- Ti<sub>2</sub>NbRu<sub>3</sub>, slab model of the (110) surface, parent-cubic {110} orientation, with a thickness of about 9 Å: HSE06 DOS within ~0.2 eV of E<sub>F</sub> 0.421 states/eV per atom